Simulation summary

At the rev-vdW-DF2 level, Bi3AsTe3S3 in Cm shows an energy of formation of -0.2 eV per atom.
According to DFT (r2SCAN), Cr in Pm-3n has a bulk modulus of 275 GPa. Measurements on Cr (Im-3m) find a bulk modulus of 160.2 GPa.
According to r2SCAN+rVV10, KLi2As in Pmmn has a bulk modulus of 23 GPa.
At the r2SCAN's bands fitted to HSE06's (with spin-orbit coupling) level, AlPSi in P3m1 (temperature: 600, bands: hse06, carriers: electrons, doping: 19) shows a band gap of the bands used, in HSE06 with spin-orbit coupling of 1.61 eV.
According to DFT (r2SCAN), La4O4Se3 in Amm2 has a bulk modulus of 81 GPa.
At the hybrid DFT (HSE06) level, NbO5V in Pnma shows a calculated band gap of 3.3 eV.
At the a photodiode's simulation (drift-diffusion, with HSE06's gap and carriers and r2SCAN+rVV10's spectrum) level, Hf2K2S5 in C2/m (wavelength: 850, thickness: 1000, diameter: 20, bias: 1, gap: HSE06, bands: hse06) (remark: for evenly absorbed light, since the calculation absorbs none) shows a photodiode bandwidth of 2.453 GHz and a saturation current density of 923.4 A/cm².
At the DFT (r2SCAN) level, Ti4CO in I41md shows a shear modulus of 107 GPa and a Young's modulus of 271 GPa.
At the DFT-PBEsol level, B20 RuGe in P213 shows a volume of 14 Å³ per atom.
According to hybrid DFT (HSE06), O5STi in Pnma has a net moment of 0.0 μB per atom.
According to r2SCAN+rVV10, the (100) surface of cubic Na3SbSe4 in I-43m has a surface energy of 0.3 J/m².
At the phonons alone in PBEsol, with the spins held in order, at 300 K level, Fe5Ga3 in Cmmm shows a phonon-limited mean free path of electrons at 300 K of 9.6 nm and a phonon-limited resistivity at 300 K of 28.77 μΩ cm.
At the DFT (r2SCAN) level, BaF5La in C2/c shows an electronic permittivity by r2SCAN of 2.47.
According to perturbation theory (r2SCAN), CuPdSbS3 in P212121 has an electronic permittivity, as AMSET was given it of 17.3.
At the DFT-PBEsol level, La3OTi in Pm-3m shows an energy of formation of -1.0 eV per atom.
At the hybrid DFT (HSE06) level, zircon LuO4V shows a lattice thermal conductivity along a at 300 K by the Boltzmann equation in HSE06 of 5.97 W/(m K), a lattice thermal conductivity along b at 300 K by the Boltzmann equation in HSE06 of 5.97 W/(m K), a lattice thermal conductivity along c at 300 K by the Boltzmann equation in HSE06 of 7.39 W/(m K), a free path beyond which half of the heat is carried at 300 K by the Boltzmann equation in HSE06 of 26.5 nm, a mean lattice thermal conductivity with one isotope of each element at 300 K by the Boltzmann equation in HSE06 of 6.45 W/(m K) and a share of the heat-carrying phonons' scattering that is by four-phonon collisions at 300 K by the Boltzmann equation in HSE06 of 7.0 %. In the lab, it shows a thermal conductivity of 9.77 W/(m K) (zircon type, along c).